According to r2SCAN+U, MnB2O4 (C2/c) (at 300 K) has a lattice thermal conductivity κL of 10 W m⁻¹ K⁻¹, a lattice thermal conductivity without isotope scattering of 11 W m⁻¹ K⁻¹, a lattice thermal conductivity κL for 100 nm grains of 7.6 W m⁻¹ K⁻¹, a phonon thermal diffusivity Dph of 3.8 mm²/s, an isochoric heat capacity Cv of 2.73 MJ/(m³ K) and an anharmonic linewidth/frequency (heat-capacity-weighted, %) of 1.3.
At the r2SCAN meta-GGA level, the strontium tin oxide Sr2SnO4 (Pbam, No. 55) (temp. 300 K) shows a lattice thermal conductivity κL of 9.0 W m⁻¹ K⁻¹, a lattice thermal conductivity without isotope scattering of 9.1 W m⁻¹ K⁻¹, a lattice thermal conductivity κL for 100 nm grains of 5.5 W m⁻¹ K⁻¹, a phonon thermal diffusivity Dph of 3.9 mm²/s, an isochoric heat capacity Cv of 2.32 MJ/(m³ K) and an anharmonic linewidth/frequency (heat-capacity-weighted, %) of 2.1.
According to r2SCAN meta-GGA, LaSeF (P-6m2, No. 187) (temp. 600 K) has a lattice thermal conductivity κL of 3.3 W m⁻¹ K⁻¹, a lattice thermal conductivity without isotope scattering of 3.3 W m⁻¹ K⁻¹, a lattice thermal conductivity κL for 100 nm grains of 2.7 W m⁻¹ K⁻¹, a phonon thermal diffusivity Dph of 1.7 mm²/s, an isochoric heat capacity Cv of 1.90 MJ/(m³ K) and an anharmonic linewidth/frequency (heat-capacity-weighted, %) of 3.0.
At the r2SCAN meta-GGA level, MgIn2GeN4 (I-42m) shows a strongest infrared line wavenumber of 524 cm⁻¹, a maximum IR mode intensity of 3396 km/mol, a combined IR intensity of all vibrational modes of 7545 km/mol and a highest infrared-active longitudinal optical mode frequency of 722 cm⁻¹.
At the r2SCAN meta-GGA level, Ni3B (Cmcm) shows a maximum phonon frequency of 668 cm⁻¹, an average phonon frequency ⟨ω⟩ of 280 cm⁻¹, a first-moment Debye temperature of 537 K, a largest gap in the phonon spectrum of 116 cm⁻¹, a zero-point vibrational energy of 52.1 meV/atom and a constant-volume specific heat capacity at 298 K of 0.450 J g⁻¹ K⁻¹.
According to r2SCAN+U and HSE06, ZnNiSi2O6 (C2/c, No. 15) has an εs of 7.1.
According to r2SCAN meta-GGA, CaB4O7 (Pmn21) has a percent change in lattice parameter a per 1% change in volume of 0.39, a per cent change in b-axis length for a unit-cell volume change of 1 per cent of 0.32 and a Δc/c (%) per 1% ΔV/V of 0.29.
According to r2SCAN meta-GGA, the barium aluminum sulfide BaAl4S7 (Pmn21, No. 31) has a strongest infrared line wavenumber of 424 cm⁻¹, a maximum IR mode intensity of 746 km/mol, a combined IR intensity of all vibrational modes of 5422 km/mol and a highest infrared-active longitudinal optical mode frequency of 554 cm⁻¹.
At the r2SCAN + spin-orbit coupling level, p-type transport in La3WO6(BO3) (P63, No. 173) (remark: The holes are so heavy that they may hop rather than move in bands, which the calculation assumes) shows a 900 K Seebeck coefficient when doped to 1e+18 carriers per cubic centimeter of 853 μV/K, a 900 K Seebeck coefficient when doped to 1e+19 carriers per cubic centimeter of 654 μV/K, a 900 K Seebeck coefficient when doped to 1e+20 carriers per cubic centimeter of 456 μV/K and a 900 K Seebeck coefficient when doped to 1e+21 carriers per cubic centimeter of 256 μV/K.
According to r2SCAN meta-GGA, Y3AuO6 (P-1) has a constant-volume specific heat capacity at 298 K of 0.355 J g⁻¹ K⁻¹.
At the r2SCAN meta-GGA level, SrIrTeO6 (P312) shows a magnetic moment per atom of 0.00 Bohr magnetons per atom.
According to r2SCAN meta-GGA, Cr2(CN2)3 (R-3c) has a mass-specific heat capacity at 300 K of 0.755 J g⁻¹ K⁻¹.
At the r2SCAN meta-GGA level, the yttrium copper oxide YCu2O4 (C2/c, No. 15) shows a maximum phonon frequency of 655 cm⁻¹, a highest zone-center longitudinal optical phonon frequency of 652 cm⁻¹, an average phonon frequency ⟨ω⟩ of 352 cm⁻¹, a first-moment Debye temperature of 675 K, a largest gap in the phonon spectrum of 0 cm⁻¹ and a zero-point vibrational energy of 65.4 meV/atom.
At the r2SCAN meta-GGA level, CaCu2GeS4 (I-42m, No. 121) shows a Frohlich coupling strength for holes of 0.943, an E_bind of the hole polaron of 33 meV, a hole-polaron mass m_pol of 1.1 mₑ and an averaged LO-phonon energy ELO of 34 meV.
At the r2SCAN meta-GGA level, HgAl2Se4 (Fd-3m) shows a strongest infrared line wavenumber of 273 cm⁻¹, a maximum IR mode intensity of 2441 km/mol, a combined IR intensity of all vibrational modes of 3321 km/mol and a highest infrared-active longitudinal optical mode frequency of 367 cm⁻¹.
At the r2SCAN + spin-orbit coupling level, p-type transport in magnesium zinc oxide MgZn2O3 (P-3m1, No. 164) shows a 300 K Seebeck coefficient when doped to 1e+18 carriers per cubic centimeter of 716 μV/K, a 300 K Seebeck coefficient when doped to 1e+19 carriers per cubic centimeter of 518 μV/K, a 300 K Seebeck coefficient when doped to 1e+20 carriers per cubic centimeter of 326 μV/K and a 300 K Seebeck coefficient when doped to 1e+21 carriers per cubic centimeter of 179 μV/K.